DFT results

| compound | case | theory | remark | length of the shortest adsorbate-to-surface Mo-C bond [Å] | length of the shortest adsorbate-to-surface Cl-C bond [Å] | length of the shortest adsorbate-to-surface O-C bond [Å] | largest change in d(Mo–Cl) from the free to the adsorbed molecule [Å] | largest change in d(Mo–O) from the free to the adsorbed molecule [Å] |
|---|---|---|---|---|---|---|---|---|
| MoO2Cl2 adsorbed on bare C(100)-(2×1), symmetric-dimer reconstruction | adsorbed without dissociation, 0.99/nm² | r2SCAN+rVV10 | partly dissociated, with a bond stretched by over 18% | 2.08 | 1.79 | 1.41 | 0.573 | 0.296 |